Crystal, Space group, System, Method, Result
Ba3Se2Te, P-3m1, -, r2SCAN, direction-averaged hole mass mh (harmonic mean) 0.580 m₀
VSnS2Se2, P-3m1, under biaxial strain of -1% in the (0001) plane, rVV10, lowest zone-center optical phonon frequency (negative if imaginary) 27.85 cm⁻¹